Task: estimate the r2SCAN+rVV10//rev-vdW-DF2 result for the surface reaction BCl(ads) → B(ads) + Cl(ads) on W(110) (remark: not checked against measurements).
Answer: reaction energy for separately adsorbed reactants and products -0.76 eV

Task: estimate the r2SCAN+rVV10//rev-vdW-DF2 result for the reaction CCHNC* → CHC* + CN* on Co/Si-terminated CoSi(100) (remark: not checked against measurements; the slab's lower magnetic state isn't used).
Answer: reaction energy for separately adsorbed reactants and products 0.27 eV

Task: estimate the rev-vdW-DF2//r2SCAN+rVV10 result for the reaction Hf(NO3)4 → HfN4O12* (with its ring open) at a full inhibitor layer of butanethiol (bound by BuSH → C4H9S* + ½ H2; 5.7 per nm²) on bare Ru(0001) slab (1.57 nm² supercell) (remark: not checked against measurements; a product has no bond to the surface, and might desorb; the inhibitors move aside, over an unknown barrier).
Answer: reaction energy with the products still adsorbed, referenced to the separated reactants -0.65 eV

Task: estimate the r2SCAN+rVV10 result for the reaction Y-O + H2O → Y-OH + H-O of one molecule with one Y-O bond in a-Y2O3 (one 3.91 Å bond, chosen for its low-lying saddle point, between the attacked Y (bonded to 5 O) and the leaving O (bonded to 3 Y, at 81°, 89° and 136° to the bond)) (remark: this method missed its lab check on reaction energies; a learned potential made the glass; other bonds change too; the search is unsure in glasses with a metal; the molecule falls apart with no barrier; the attacked bond doesn't fully break; counted from a lower form of the glass).
Answer: ΔE_rxn (vs. free molecule + empty glass, negative = favourable) -1.26 eV

Task: estimate the HSE06-D3(BJ)//r2SCAN+rVV10 with a CCSD(T) cluster correction result for the reaction GeH3* + H* → GeH2* + H2(g) (elimination from an adsorbed fragment; the group's H leaves with the other site's H) at neighbouring atoms of two dimers in one row (Ge-GeH3 and Ge-H) on otherwise H-terminated Si(001)-(2×1) (2.36 nm² surface cell) (remark: not checked against measurements).
Answer: reaction energy with products at infinite separation 0.98 eV, E_rxn, adsorbed final state, no desorption 0.95 eV and E_des of the gaseous product 0.03 eV

Task: estimate the HSE06-D3(BJ)//r2SCAN+rVV10 result for the reaction [C4H9S]* + HfCp2Cl2 → Cl* + [C4H9S]Hf(C5H5)2Cl (HfCp2Cl2 = dichlorobis(cyclopentadienyl)hafnium) at a full inhibitor layer of butanethiol (bound by BuSH + OH* → C4H9S* + H2O; 3.3 per nm²) on a-HfO2 slab with 6.7 surface OH per nm² (1.19 nm² supercell) (remark: not checked against measurements; one patch of a glass that a learned potential made).
Answer: reaction energy with the products still adsorbed, referenced to the separated reactants -0.49 eV

Task: estimate the r2SCAN+rVV10 result for the etch step *MoI + *I → MoI2(g) (the Mo is an adatom, and takes I from the terrace) on Mo(110) with a terrace I coverage of 3.6 nm⁻² (1.12 nm² surface cell) (remark: not checked against measurements).
Answer: ΔE_reaction (product adsorbed, most stable form found) -0.19 eV

Q: What does ωB97M-V//r2SCAN+rVV10 give for the reaction H2(g) + Cl* → H* + HCl(g) (exchange with a surface group; the molecule's H atom bonds to the surface group's Cl atom, and the rest of the molecule stays on the surface) at a surface Al atom on otherwise H-terminated AlN(0001) (H-covered to 0.75 monolayer, next to an H-covered Al, 1.00 nm² periodic surface cell) (remark: not checked against measurements)?
A: The energy of the separated products relative to the separated reactants is 1.60 eV.

Task: estimate the rev-vdW-DF2 on r2SCAN+rVV10 geometries result for the reaction La-O + H2O → La-OH + H-O of one molecule with one La-O bond in a-La2Si2O7 (single site chosen for a low-energy product: bond length 2.36 Å, La under attack bound to 7 O, departing O bound to 3 La with angles of 109° and 110° to that bond) (remark: the same calculation in r2SCAN+rVV10 missed its lab check on reaction energies; a learned potential made the glass; other bonds change too; the search is unsure in glasses with a metal; the molecule falls apart with no barrier; the attacked bond doesn't fully break).
Answer: ΔE_rxn (vs. free molecule + empty glass, negative = favourable) -1.73 eV

Task: estimate the r2SCAN+rVV10//rev-vdW-DF2 result for the reaction Ir(C2H4)(acac)* → Ir(C2H4)* + acac* on Ir(111) (acac: acetylacetonate) (remark: this method puts whole depositions too far uphill).
Answer: reaction energy for separately adsorbed reactants and products 0.02 eV

Task: estimate the r2SCAN+rVV10//rev-vdW-DF2 result for the reaction Me-amd* + O* → CH3NC(CH3)NCH2* + OH* on Rh(111) (Me-amd: N,N'-dimethylacetamidinate) (remark: not checked against measurements; the slab's lower magnetic state isn't used).
Answer: reaction energy for separately adsorbed reactants and products -0.17 eV

Task: estimate the rev-vdW-DF2 result for cleavage of adsorbed cyclo[CH(SiI3)CHCHCHCH] into adsorbed cyclopentadienyl and adsorbed SiI3 on the Si-terminated NiSi2(111) surface (remark: not checked against measurements).
Answer: reaction energy for separately adsorbed reactants and products -0.33 eV

Task: estimate the optB88-vdW//r2SCAN+rVV10 result for the reaction Ru(tmm)(CO)3 → Ru(tmm)(CO)2* + CO* (Ru(tmm)(CO)3 = tricarbonyl(trimethylenemethane)ruthenium) at a full inhibitor layer of trimethoxy(propyl)silane (bound by Si(nPr)(OMe)3 → SiC6H15O3* + ½ H2; 1.8 per nm²) on bare Pt(111) (1.67 nm² cell) (remark: not checked against measurements; the inhibitors move aside, over an unknown barrier).
Answer: reaction energy with the products still adsorbed, referenced to the separated reactants -0.54 eV

Task: estimate the RPBE//rev-vdW-DF2 result for the reaction CHNH2* → CHNH* + H* on Co/Si-terminated CoSi2(110) (remark: not checked against measurements).
Answer: reaction energy for separately adsorbed reactants and products -0.13 eV

Task: estimate the rev-vdW-DF2 on r2SCAN+rVV10 geometries result for the reaction Si-O + NH3 → Si-NH2 + H-O of one molecule with one Si-O bond in amorphous SiO2 with one OH group to six Si (modelled as Si36O75H6) (at one 1.62 Å bond picked for a low product, with the attacked Si bonded to 4 O, and the leaving O to 2 Si at an angle of 152° to the bond) (remark: the same calculation in r2SCAN+rVV10 missed its lab check on reaction energies; the glass is a bond-switching model).
Answer: ΔE_rxn (vs. free molecule + empty glass, negative = favourable) -0.35 eV

Q: What does RPBE//rev-vdW-DF2 give for hydrogenation of the surface acac ligand to Hacac* by HCOOH*, leaving HCOO*, on Cu(111) (Hacac: acetylacetone (enol), acac: acetylacetonate) (remark: not checked against measurements)?
A: The reaction energy for separately adsorbed reactants and products is -0.59 eV.

Task: estimate the rev-vdW-DF2//r2SCAN+rVV10 result for the reaction O-H* + ZrCp(NMe2)3 → O-Zr(NMe2)3* + CpH (first ligand exchange) on hydroxylated m-ZrO2(-111) with 4.5 bridging OH groups per nm² (1.33 nm² surface cell) (remark: not checked against measurements).
Answer: energy of the separated products relative to the separated reactants -1.95 eV, reaction energy excluding product desorption (separated reactants to adsorbed products) -2.51 eV and E_des of the gaseous product 0.56 eV

Task: estimate the optB88-vdW//r2SCAN+rVV10 result for the reaction W(CO)6 → W(CO)5* + CO on a-SiO2 slab with 4.1 surface OH per nm² (1.45 nm² supercell) (remark: not checked against measurements; one patch of a glass that a learned potential made; the slab has a lower form).
Answer: reaction energy with the products still adsorbed, referenced to the separated reactants 0.05 eV, reaction energy between isolated reactants and isolated products 0.19 eV and product desorption energy 0.13 eV

Q: What does HSE06-D3(BJ)//r2SCAN+rVV10 give for the reaction O-[C3H9Si]* + MoCl5 → O-MoCl4* + [C3H9Si]Cl at a full inhibitor layer of (dimethylamino)trimethylsilane (bound by SiMe3(NMe2) + H* → SiC3H9* + C2H7N; 2.0 per nm²) on β-Si3N4(0001) with 6.0 OH and 6.0 NH per nm² (1.50 nm² cell) (remark: not checked against measurements; the separated products may be too high; the slab has a lower form)?
A: The reaction energy between isolated reactants and isolated products is 0.18 eV.

Q: What does r2SCAN+rVV10 give for the reaction Mg-O + H2O → Mg-OH + H-O of one molecule with one Mg-O bond in a-MgAl2O4 (at one 2.14 Å bond picked for a low product, with the attacked Mg bonded to 5 O, and the leaving O to 2 Al and 2 Mg at angles of 106°, 116° and 130° to the bond) (remark: this method missed its lab check on reaction energies; a learned potential made the glass; other bonds change too; the search is unsure in glasses with a metal; includes a lasting rearrangement of the glass)?
A: The ΔE_rxn (vs. free molecule + empty glass, negative = favourable) is -1.00 eV.

Q: What does rev-vdW-DF2 give for the reaction C2H4* → 2 CH2* on Mo/N-terminated β-Mo2N(001) (remark: not checked against measurements)?
A: The reaction energy for separately adsorbed reactants and products is 0.05 eV.

Task: estimate the r2SCAN+rVV10//rev-vdW-DF2 result for *SiI3OCH(CH3)2 → *SiI2OCH(CH3)2 + *I on C54-TiSi2(111) (Si-terminated) (remark: not checked against measurements).
Answer: reaction energy for separately adsorbed reactants and products -1.21 eV

Q: What does RPBE//rev-vdW-DF2 give for the conversion of SiH4* + Cl* into SiH3* + HCl* on the Si-terminated IrSi(011) slab (bulk cell with b < a < c) (remark: not checked against measurements)?
A: The reaction energy for separately adsorbed reactants and products is 0.04 eV.

Q: What does r2SCAN+rVV10//rev-vdW-DF2 give for the reaction Ni(acac)2* → Ni(CH3C(O)CHC(CH2)O)(acac)* + H* on Ni(111) (acac: acetylacetonate) (remark: this method puts whole depositions too far uphill; its magnetic state may differ from rev-vdW-DF2's)?
A: The reaction energy for separately adsorbed reactants and products is -0.62 eV.

Q: What does r2SCAN+rVV10//rev-vdW-DF2 give for B2* ⟶ 2 B* on RuAl(100) with Al termination (remark: not checked against measurements)?
A: The reaction energy for separately adsorbed reactants and products is 1.69 eV.

Task: estimate the RPBE//r2SCAN+rVV10 result for the etch step *Zn + *OH + HCl(g) → *Zn-Cl + H2O(g) (HCl turning OH into H2O; once the site has reacted with 1 HCl) on clean w-ZnO(10-10) (1.34 nm² surface cell) (remark: not checked against measurements).
Answer: ΔE_rxn with reactants and products at infinite separation -0.21 eV

Task: estimate the r2SCAN+rVV10//rev-vdW-DF2 result for OH* + * → H* + O* on Al/Sc-terminated Al3Sc(111), with * a surface site (remark: not checked against measurements).
Answer: reaction energy for separately adsorbed reactants and products -1.16 eV

Q: What does HSE06-D3(BJ)//r2SCAN+rVV10 give for the etch step *GaCl2 + *N + HF(g) + HF(g) → *GaCl2-F + *N-H + HF(g) (HF splitting its H-F bond over GaCl2 and N, with a second HF as the proton's relay) on GaN(0001), with three Cl for every four top Ga atoms (1.05 nm² surface cell) (remark: not checked against measurements; other bonds change too; the polar slab has an unscreened field; the product isn't quite the equation's)?
A: The ΔE (separated reactants → separated products) is 0.76 eV and the E(adsorbed products) − E(separated reactants) is 0.73 eV.

Q: What does RPBE//rev-vdW-DF2 give for the reaction Mo(Cp)* + H* → Mo* + CpH* on Si-terminated hexagonal MoSi2(10-11) (remark: this method puts whole depositions too far uphill)?
A: The reaction energy for separately adsorbed reactants and products is 1.90 eV.

Task: estimate the optB88-vdW//rev-vdW-DF2 result for NH2* + O* -> NH* + OH* on Al/Ni-terminated NiAl (110) (remark: not checked against measurements).
Answer: reaction energy for separately adsorbed reactants and products 0.26 eV

Task: estimate the rev-vdW-DF2 result for the reaction cyclo[CH2CH2CH2CHCHCH]* → chd* + H* on Si-terminated Mo3Si(110) (chd: 1,3-cyclohexadiene) (remark: not checked against measurements).
Answer: reaction energy for separately adsorbed reactants and products 0.45 eV

Q: What does r2SCAN+rVV10//rev-vdW-DF2 give for the reaction cyclo[CH(SiCl3)CHCHCHCH]* → cyclo[CH(SiCl2)CHCHCHCH]* + Cl* on Ni/Si-terminated NiSi(010) (axes b < a < c) (remark: not checked against measurements)?
A: The reaction energy for separately adsorbed reactants and products is -1.08 eV.